First-principles data

Crystal & Symmetry & Theory & Remark & Energy relative to the composition-weighted average of NaAuC$_2$ and KAuC$_2$ in their P4/mmm forms [meV atom⁻¹] \\
\hline
KNa$_2$Au$_3$C$_6$ & C2/m, No. 12 & DFT-LDA & doubtful: it includes the strain energy of another functional's geometry & 16.49 \\